Calculated properties

r2SCAN+rVV10 run on free-standing Hf0.5Zr0.5O2 slab (parent phase: monoclinic P21/c, orientation: (011), cation layers: 8), alternating Hf and Zr planes, 3 H2O adsorbed per 38 Å² cell on each surface (remark: not checked against measurements; sensitive to the arrangement of H) finished: effective CN in cation plane 7, counted from the surface of higher vacuum energy = 6.4, effective CN in cation plane 8, counted from the surface of higher vacuum energy = 6.6
r2SCAN+rVV10 run on vacuum-separated ZrO2 (101) slab containing 8 cation planes and constructed from the non-centrosymmetric orthorhombic structure (space group Pca2_1), polar c axis, Cl⁻ adsorption on the positive face and H⁺ adsorption on the negative face, 1 of each per 37 Å² surface cell (remark: not checked against measurements) finished: effective coordination number in cation layer 7, counted from the positively polarized surface = 6.4, effective coordination number in cation layer 8, counted from the positively polarized surface = 5.0